## Sr3Pt4Ge2 in C2/m, substitutional Ba impurity at the Sr site (Ba_Sr) (12-fold site), 1 in every 9 substituted
PBEsol results
density of states within about 0.4 eV of the Fermi energy: 0.434 states/eV per atom

## Fe2Pd5Au in Pbam, neutral antisite Au on the Pd sublattice (Au_Pd) (site 3 of 3), 32-atom supercell
r2SCAN results
density of states within about 0.4 eV of the Fermi energy: 0.729 states/eV per atom
spin polarization P close to the Fermi level: -59.72 %
total spin moment m_s of the cell: 33.55 Bohr magnetons
largest on-site spin moment: 3.488 Bohr magnetons

## NbW3S3Se5 in Cm, neutral missing W atom (V_W) (site 2 of 3), 24-atom supercell
vdW-DF-cx results
remark: doubtful: the cell, or its vacuum, may be too small for this result
density of states within about 0.4 eV of the Fermi energy: 0.183 states/eV per atom

## Mo3Al8 in C2/m, substitutional Sn impurity at the Al site (Sn_Al) (site 2 of 4), 1 in every 24 substituted
PBEsol results
density of states within about 0.4 eV of the Fermi energy: 0.232 states/eV per atom

## TaPd2 in Immm, Pb substituting for Pd, 1 in 18
PBEsol results
density of states within about 0.4 eV of the Fermi energy: 0.532 states/eV per atom

## Sc3Ru2In3 in P-62m, substitutional Cd impurity at the In site (Cd_In), 1 in every 9 substituted
PBEsol results
density of states within about 0.4 eV of the Fermi energy: 0.694 states/eV per atom

## Heusler TmPd2In, substitutional Cd impurity at the In site (Cd_In), 12.5% Cd substitution
PBEsol results
density of states within about 0.4 eV of the Fermi energy: 2.078 states/eV per atom
spin polarization P close to the Fermi level: -75.78 %
total spin moment m_s of the cell: 11.7 Bohr magnetons
largest on-site spin moment: 1.456 Bohr magnetons

## CsRbCd2Sb2 in P4mm, In substituting for Cd, 1 in 8
vdW-DF2 results
density of states within about 0.4 eV of the Fermi energy: 0.130 states/eV per atom